At the G0W0 from r²SCAN + r²SCAN relaxation energies level, the W interstitial (W_i) in cubic scandium oxide (remark: a lower state may be missing; spin-orbit coupling matters here, and is left out; less sure for a partly filled d or f shell; an unsure finite-size correction; the host's gap may be too narrow; not converged with the cell's size; not checked against measurements) shows a (5+/6+) level relative to the valence band maximum of 1.63 eV.
At the PBEsol on HSE06 geometries level, the N–vacancy complex (N_P–V_In) in ZB indium phosphide (charge -2, spin 1/2, about Cs symmetry, nucleus: In with 4 P at 2.55 to 2.58 Å, 2.55 Å from the atom with the most spin) (remark: the isotropic part lacks core polarization) shows an A_iso(¹¹⁵In) of -71.3 MHz and a b(¹¹⁵In) (A∥ = a + 2b) of -1.30 MHz.